Computed values

Calculations on the (001) face of VB3 (vanadium boride) (C2/m, monoclinic) (d_slab = 11.0 Å) with BLYP yield an electron work function of 4.06 eV.

Calculations on the (010) face of Sc3Ta2NbC6 (scandium tantalum niobium carbide) (C2/m, monoclinic) (d_slab = 14.3 Å) with MS-PBEl yield an electron work function of 3.52 eV.

With vdW-DF-cx, we obtain for the (100) face of Ba-Pd-Sn compound BaPdSn3 (I4mm, tetragonal) (d_slab = 9.8 Å) an electron work function of 3.48 eV.

With DFT-r2SCAN, we obtain for the (001) surface of ScMn4P2 (P42/mnm) (9.1 Å film) (remark: doubtful) an electron work function of 4.35 eV.

Calculations on the (110) surface of La5InSe4 (I4/m) (13.7 Å film) with r2SCAN+SOC yield an electron work function of 2.33 eV.

With mBEEF, we obtain for a slab model of the (110) surface of Mg-Sc-Ir compound MgSc2Ir (≈9-Å-thick layer, indices in the ordered crystal's lattice basis) an electron work function of 3.67 eV.

Calculations on the (100) face of Co-Pt-Ni compound Co2Pt2Ni3 (C2/m, monoclinic) (d_slab = 8.0 Å) with DFT-HSE06 yield an electron work function of 4.27 eV.

Calculations on the (111) surface of Ti2Rh6B (Fm-3m) (9.0 Å film) with DFT-r2SCAN yield an electron work function of 5.19 eV.

With DFT-r2SCAN, we obtain for the (100) face of Ta-Pd compound TaPd3 (Pmmn, orthorhombic) (d_slab = 4.5 Å) an electron work function of 5.06 eV.

With TASK, we obtain for the (110) face of Hf-Zr-Mo-Ir compound HfZrMoIr (F-43m, cubic) (d_slab = 6.9 Å) an electron work function of 3.93 eV.

With DFT-PBEsol, we obtain for the (100) face of HfNb4N5 (hafnium niobium nitride) (I4/m, tetragonal) (d_slab = 3.5 Å) an electron work function of 3.44 eV.

Calculations on the (100) surface of PdNiGeSi (Pmn21) (5.0 Å film) with DFT-PBEsol yield an electron work function of 4.53 eV.

Calculations on a (001) film of ScHfAg (about 12 Å thick ({001} on the underlying tetragonal axes), with Y for the outermost Sc) with DFT-r2SCAN yield an electron work function of 3.60 eV.

Calculations on ordered Hf2.5Ti0.5Rh2 (110) (P4/mmm, tetragonal) (d_slab = 9.2 Å) with DFT-PBEsol yield an electron work function of 4.02 eV.

Calculations on a (10-10) film of Y3NiIn5 (about 13 Å thick (on the ordered crystal's own axes), with Cd for the outermost In) with DFT (LDA) yield an electron work function of 3.14 eV.

Calculations on the (010) face of Sr-Ag-Ga-Sn compound SrAg2GaSn (Imm2, orthorhombic) (d_slab = 6.7 Å) with r2SCAN+SOC yield an electron work function of 3.79 eV.

With DFT-PBEsol, we obtain for the (010) face of La-Co-Ni compound La3Co2Ni4 (C2/m, monoclinic) (d_slab = 4.0 Å) an electron work function of 3.34 eV.

Calculations on the (11-20) face of SrRu2O6 (strontium ruthenium oxide) (P-31m, trigonal) (d_slab = 7.9 Å) with DFT-r2SCAN yield an electron work function of 5.29 eV.

With WC, we obtain for the (101) face of La-Ni-Zn compound LaNi4Zn2 (I4/mmm, tetragonal) (d_slab = 11.7 Å) an electron work function of 4.08 eV.

Calculations on the (010) face of SrN (strontium nitride) (C2/m, monoclinic) (d_slab = 9.3 Å) with DFT-PBEsol yield an electron work function of 2.09 eV.

With DFT-HSE06, we obtain for the (110) face of Nb-Rh-Co compound Nb2RhCo (P4/mmm, tetragonal) (d_slab = 7.9 Å) an electron work function of 4.10 eV.

Calculations on the (10-11) face of Co-Cu-Sn compound Co2CuSn4 (R-3m, rhombohedral) (d_slab = 10.5 Å) with DFT-HSE06 yield an electron work function of 4.37 eV.

With HSE12s+SOC, we obtain for a slab model of the (110) surface of Ru-Rh-Al compound Ru4RhAl5 (film thickness ~9 Å, {310}-oriented with respect to the parent cubic axes) an electron work function of 4.11 eV.

With GAM, we obtain for the (10-11) face of Ru-Co compound RuCo6 (R-3, rhombohedral) (d_slab = 4.1 Å) an electron work function of 4.11 eV.